Computed values

According to rev-vdW-DF2, the band of the C-C stretch of CH3 bonded to C (mixed with the skeletal bend at C bonded to three C and Hf; one mode per cell) at the reacting site after the step N-H* + Hf(MeCp)2Me(OMe) → N-Hf(MeCp)2(OMe)* + CH4 on β-Si3N4(0001) (NH2: 6.0 nm⁻², NH: 6.0 nm⁻²) (1.5 nm² cell) (remark: not checked against measurements; the product may have lower forms) has an IR band intensity per simulation cell (electric field along the surface normal) of 0.4 km/mol.